{"compound": "CuKCsBr4", "space_group": "P2_1/m", "method": "r²SCAN+U+rVV10", "largest local spin moment inside an integration sphere [Bohr magnetons]": 0.49}
{"compound": "Sc4Ga3", "space_group": "R-3", "method": "r²SCAN", "d(log moment)/d(log volume)": 0.32, "bulk modulus [GPa]": 78.9}